{"compound": "beta-Si3N4", "space_group": "P6_3/m", "system": "aluminum–oxygen complex (Al_Si–O_N), N site type: 3 × Si at mean 1.73 Å, spin polarization 0 μB at q = 0 and 1 μB at q = -1", "method": "r²SCAN", "remark": "one charge is never the lowest (negative U); from an extrapolated curve; such values missed their lab check", "relaxation energy in charge state -1, from the equilibrium geometry of charge state 0 [eV]": 2.40}
{"compound": "CoSi2", "space_group": "Fm-3m", "system": "osmium atom occupying a silicon lattice site, Δμi ≤ 0 and vacancy E_f ≥ 0 as the only bounds on the rich limits, no limits from other compounds", "method": "RPBE on r²SCAN geometries", "remark": "not checked against measurements", "Os impurity formation energy in the Co-rich limit, referenced to bulk Os [eV]": 0.31, "Os impurity formation energy in the Si-rich limit, referenced to bulk Os [eV]": 0.93}
{"compound": "α-cristobalite SiO2(101) with 4.9 single silanols per nm²", "system": "band of the symmetric Si-Cl stretch of Cl bonded to Si (one mode per cell) at the reacting site after the step O-H* + Si(nPr)Cl3 → O-SiCl3* + C3H8, 1.6 nm² cell", "method": "r²SCAN+rVV10", "remark": "the product may have lower forms; less sure, as it couples to atoms that were held", "band composition (share of the assigned motion) [%]": 78}
{"compound": "elementary step Cu(P(CH3)3)* → Cu* + P(CH3)3* on θ-CuAl2(101) with Al/Cu termination", "method": "r²SCAN+rVV10//rev-vdW-DF2", "remark": "this method puts whole depositions too far uphill", "ΔE of reaction with adsorbates at infinite separation [eV]": 0.28}
{"compound": "AlN(0001), with three F for every four top Al atoms", "system": "O atom (bonded to H and C, and to Al of the surface; donating an H bond to F) of intact adsorbed MeOH, coverage 1.00 per nm²", "method": "r²SCAN+rVV10", "remark": "the slab has an unscreened polarization field; a bond of the surface opens", "oxygen–hydrogen bond length [Å]": 0.99, "oxygen–carbon bond length [Å]": 1.46, "adsorbate–surface O–Al bond length [Å]": 1.84, "H-bond distance between its own H and the accepting F atom [Å]": 1.63, "Δz above the uppermost heavy atom of the adsorbate-free surface [Å]": 0.1}
{"compound": "reaction of SiHF2-SiH3 with H2O2/NH3 in water (Si-Si bond oxidation, silicon cluster model)", "system": "+3 explicit H2O, [preassociated etchant] = 1 M, stepwise oxidation", "method": "ωB97M-V/SMD//B3LYP-D4", "remark": "this method missed its lab check", "gas-phase electronic contribution to the activation free energy at 25 °C [kJ/mol]": 6.5, "implicit solvation contribution to the free energy barrier at 25 °C [kJ/mol]": 36.7, "ZPE contribution to ΔG‡ at 25 °C [kJ/mol]": -7.5, "finite-temperature enthalpy correction to the Gibbs free energy barrier (without ZPVE) at 25 °C [kJ/mol]": 0.8, "entropy correction (-TΔS) to the Gibbs activation energy at 25 °C [kJ/mol]": -4.2}
{"compound": "clean Al(111)", "system": "ordered monolayer of the carboxylic acid C13H23F3O2 (R-COOH → RCOO* + ½ H2, R = 12,12,12-trifluorododecyl), 3.63 molecules per square nanometre, with 1 in the computational cell", "method": "r²SCAN+rVV10 on rev-vdW-DF2 geometries", "remark": "this kind of calculation missed its lab check; such changes were mostly too negative; a thicker slab binds a little more weakly", "overlayer-induced change in work function ΔW [eV]": -0.48}
{"compound": "SiH4/CoSi(100) (Co/Si termination, acac precoverage 2.6 × 10¹⁴ cm⁻²)", "system": "1.56 nm² cell, acac: acetylacetonate", "method": "optB88-vdW//rev-vdW-DF2", "remark": "the same calculation in rev-vdW-DF2 missed its lab check on clean surfaces", "E_ads (negative if bound) [eV]": -0.86}
{"compound": "bare cubic TaN(100), distorted", "system": "N atom (bonded to 2 C and Zr, and to Ta of the surface; N-C 1.47 Å, N-Zr 2.40 Å, N-surface Ta 2.31 Å; one of 2 alike) of intact adsorbed ZrCp(NMe2)3, coverage 0.65 per nm²", "method": "RPBE ΔSCF on r²SCAN+rVV10 geometries", "remark": "not checked against measurements; the thin slab distorts; the surface is metastable, as it has a lower form; the slab is probably too thin, so it may be 0.4 eV off", "core-level N 1s binding-energy shift (relative to N bonded to 2 C and Zr in gaseous ZrCp(NMe2)3, a mean over 3 such atoms, after adding the adsorbate-free surface's work function) [eV]": -0.51}
{"compound": "fluorinated wurtzite ZnO(10-10), with 11.9 F per nm²", "system": "Cl atom (bonded to 2 Zn of the surface) of reacted ZrCl4 (split into Cl3F2Zr (with F2 from the slab, on O and Zn) and Cl (on Zn)), coverage 0.75 per nm²", "method": "PBEsol ΔSCF on r²SCAN+rVV10 geometries", "remark": "not checked against measurements; the surface is metastable, as it has a lower form; other products may be lower", "chemical shift ΔEb of the chlorine 2p3/2 binding energy relative to chlorine bonded to zirconium in ZrCl4 vapour [eV]": -0.37}
{"compound": "clean Pt(111)", "system": "O atom (bonded to 3 Pt of the surface) of the adsorbed product of the step OH* → O* + H* (earlier: OH is adsorbed alone), coverage 0.94 × 10¹⁴ cm⁻²", "method": "r²SCAN+rVV10", "remark": "the program warned about the relaxation's electronic state; the product may have lower forms", "d_min(O_ads–Pt_surf) [Å]": 2.02, "d_max(O–Pt) to the surface [Å]": 2.03, "Δz above the uppermost heavy atom of the adsorbate-free surface [Å]": 1.1}
{"compound": "polar orthorhombic (Pca21) Hf0.5Zr0.5O2 with Sc on 3.12% of the cation sites and H on 1.56% of the anion sites", "system": "stress-free, one quasi-random Zr16Hf15ScO63H cell, single domain, axis 1 the long one and 3 along the polarization as counted from fluorite", "method": "r²SCAN+rVV10", "remark": "not checked against measurements", "piezoelectric tensor component e33 [C/m2]": -1.43, "piezoelectric tensor component e31 [C/m2]": -1.53, "piezoelectric tensor component e32 [C/m2]": -1.61, "piezoelectric tensor component e15 [C/m2]": -0.24, "piezoelectric tensor component e24 [C/m2]": 0.65}
{"compound": "abstraction reaction In(CH3)3 + NH2 → In(CH2)(CH3)2 + NH3 in the gas phase", "method": "transition-state theory with Eckart tunneling on PW6B95-D3(BJ)//ωB97X-D3(BJ)", "base-10 logarithm of the limiting high-pressure rate constant k∞ in cm³ molecule⁻¹ s⁻¹ at 100 °C": -16.4, "base-10 logarithm of the limiting high-pressure rate constant k∞ in cm³ molecule⁻¹ s⁻¹ at 200 °C": -15.9, "base-10 logarithm of the limiting high-pressure rate constant k∞ in cm³ molecule⁻¹ s⁻¹ at 300 °C": -15.5, "base-10 logarithm of the limiting high-pressure rate constant k∞ in cm³ molecule⁻¹ s⁻¹ at 400 °C": -15.2}
{"compound": "NbH3Cl2 + SiH4 → NbH4Cl + SiH3Cl (gas-phase ligand exchange)", "method": "CCSD(T)//ωB97X-D3(BJ)", "remark": "not checked against measurements", "ΔHr(T = 298 K) [kJ/mol]": 132.6}
{"compound": "[Cr(C3H3O4)(H2O)4]2+ cation in aqueous media", "system": "octahedral, quartet, ligand bound by 2 carboxyl O, protonated at carboxyl O; ligand, in any protonation state: malonate", "method": "B3LYP-D4/C-PCM with no outer waters", "harmonic frequency of the highest-energy normal mode [cm^-1]": 3789}
{"compound": "a-TiSi2O6", "system": "one CO molecule, lowest-energy solute site in one amorphous cell, centred 2.92 Å from the nearest atom of the solute-free host, minimum solute–host separation r(C–Ti) = 2.50 Å", "method": "r²SCAN on r²SCAN+rVV10 geometries", "remark": "not checked against measurements; a learned potential made the glass; bonds of the glass change", "gas insertion energy E_ins (w.r.t. the free gas, negative for binding) [eV]": -0.15}